1. In replacing Hf near the interface of an amorphous HfO2 layer on amorphous In2O3, within a-HfO2, 0.4 Å beyond interface 1, first shell of 6 O: hybrid DFT (HSE06) (remark: one site in one model; a metastable level; involves a charge at which the stack's own anions bond to each other; this method missed its lab check) +1/0 trap level above the valence band edge of amorphous In2O3 1.87 eV, (+1/0) charge transition level below the CBM of amorphous In2O3 0.17 eV, +1/0 trap level above the valence band edge of amorphous HfO2 2.16 eV, (+1/0) charge transition level below the CBM of amorphous HfO2 3.39 eV